Calculations on KV₃O₇ (Pmmn, orthorhombic) (temperature: 300) with r²SCAN (remark: without scattering by spins) yield a lattice thermal conductivity along the most conductive direction at room temperature (BTE, r2SCAN) of 1.87 W/m·K, an isotopically pure average lattice thermal conductivity at room temperature (r2SCAN, BTE) of 1.41 W/m·K, a lattice thermal conductivity along the a axis at room temperature from the Boltzmann transport equation with r2SCAN of 1.72 W/m·K, a κph(300 K) parallel to b from the Peierls–Boltzmann equation at the r²SCAN level of 1.87 W/m·K and a c-axis lattice thermal conductivity at room temperature from the Boltzmann transport equation with r2SCAN of 0.64 W/m·K. With r²SCAN, we obtain for LiPbInO₄ (Imma, orthorhombic) a lattice thermal conductivity along the most conductive direction at room temperature (BTE, r2SCAN) of 8.22 W/m·K. Calculations on CdZnTe2 (I-42d) with r²SCAN yield a lattice thermal conductivity along the most conductive direction at room temperature (BTE, r2SCAN) of 5.66 W/m·K. With r2SCAN+rVV10, we obtain for Cd₄ZnTe₅ (R3m, rhombohedral) a lattice thermal conductivity along the most conductive direction at room temperature (BTE, r2SCAN) of 3.72 W/m·K. With r²SCAN, we obtain for CaZnO₂ (Pna2₁, orthorhombic) a lattice thermal conductivity along the most conductive direction at room temperature (BTE, r2SCAN) of 7.66 W/m·K. Calculations on Pr₂SeS₂ (Pnma, orthorhombic) (temperature: 300) with r²SCAN yield a lattice thermal conductivity along the most conductive direction at room temperature (BTE, r2SCAN) of 4.11 W/m·K, an isotopically pure average lattice thermal conductivity at room temperature (r2SCAN, BTE) of 3.14 W/m·K, a 4-phonon to total scattering rate ratio for heat-carrying modes (phonon BTE, r2SCAN, 300 K) of 5.2 %, a κ-weighted median phonon MFP (r2SCAN, BTE, 300 K) of 26.0 nm, a lattice thermal conductivity along the a axis at room temperature from the Boltzmann transport equation with r2SCAN of 2.85 W/m·K and a κph(300 K) parallel to b from the Peierls–Boltzmann equation at the r²SCAN level of 4.11 W/m·K. Calculations on BaUO₄ (Pbcm, orthorhombic) with r²SCAN yield a lattice thermal conductivity along the most conductive direction at room temperature (BTE, r2SCAN) of 3.17 W/m·K. Calculations on Cu₂ZnIn₂S₅ (Cm, monoclinic) with r²SCAN yield a lattice thermal conductivity along the most conductive direction at room temperature (BTE, r2SCAN) of 8.69 W/m·K.